First-principles data

We ran PET-OMat-S (machine-learned potential) on ScNbZn4 in F-43m and found that its min. optical phonon freq. at Γ (imag. as negative) is 91.20 cm-1.
When MoIrCo6 in P4/mmm is calculated with PBEsol+DMFT, the largest paramagnetic-state d-shell local moment at long times is 0.486 μB, the highest instantaneous on-site magnetic moment of the d electrons is 1.758 μB and the quasiparticle mass renormalisation is 1.597.
We ran DFT-PBEsol on Hg2Be4Se3Te3 in P3m1 and found that its cell volume per atom is 23 Å³/atom.
We ran DFT-PBEsol on VCrFe in P4/nmm and found that its lattice parameter along the a axis is 2.852 angstrom, its unit-cell parameter c is 8.470 angstrom, its ρ is 7.654 g/cc and its average nearest-neighbor distance is 2.428 angstrom.
We ran DFT-PBEsol on CsRbH2 in P4/mmm (+2.4% biaxial strain in the (110) plane) and found that its out-of-plane strain ε_⊥ for the (110) orientation is -1.252 %.
We ran mBEEF on HfIrSn in F-43m and found that its formation enthalpy is -0.8 eV per atom.
When FrCsPtH2 in I4mm is calculated with DFT-HSE06, the E − E(P4/mmm ordering) is -0.187 meV per atom.
We ran DFT-r2SCAN on BaLuP2O8 in P-3m1 and found that its electronic density of states near the Fermi level (within about 0.4 eV) is 0.784 states/eV per atom.
We ran GFN1-xTB (tight binding) on B20 CoSi in P213 (+3% biaxial strain in the (110) plane) and found that its energy difference ΔE with respect to the unstrained lattice is 16.98 meV per atom and its average in-plane stress (tensile positive) is 7.369 GPa.
We ran rev-vdW-DF2 on Hf4FeIr3 in I4/mmm (remark: doubtful: it includes the strain energy of another functional's geometry) and found that its formation enthalpy is -0.8 eV per atom.
When Mo4SSe3Te4 in Cm is calculated with r²SCAN+rVV10, the cell volume per atom is 23 Å³/atom.
When KLi3S2 in R-3m is calculated with vdW-DF-C09, the m_e* is 0.38 m0.